Simulation summary

Within DFT (LDA), rutile TiO2 with 2 Sc for Ti and 1 O vacancy in 8 formula units (lowest arrangement found, (101) film clamped to the lattice of RuO2, space group P1) (remark: not checked against measurements; the film keeps a shear from its dopants' order) is found to have a strain imposed on the film's plane through the basal lattice constant (positive if tensile) of -3.60 % and a strain imposed on the film's plane through lattice constant c (positive if tensile) of 1.79 %.
Within DFT-PBEsol, rutile TiO2 with 2 Sc_Ti and 1 V_O per 8-f.u. cell (lowest arrangement found, (110) film clamped to the lattice of SnO2, space group Cm) (remark: not checked against measurements; for one orientation of the dopants; the film keeps a shear from its dopants' order) is found to have a strain imposed on the film's plane through the basal lattice constant (positive if tensile) of 2.64 % and a strain imposed on the film's plane through lattice constant c (positive if tensile) of 5.53 %.